DFT results

r2SCAN0 gives Al3As3GaP (Cm) a calculated lowest direct bandgap of 3.355 eV.
r2SCANh predicts that Cs2K2Mg4P3Sb (I4mm) has a calculated VBM–CBM gap of 2.08 eV.
BEEF-vdW gives the Ca-Y-Rh compound CaYRh2 (Cmmm) an electronic density of states near the Fermi level (within about 0.4 eV) of 0.432 states/eV per atom.
HSE predicts that the Ti-Zn compound TiZn (P4/nmm) has a calculated VBM–CBM gap of 0.00 eV.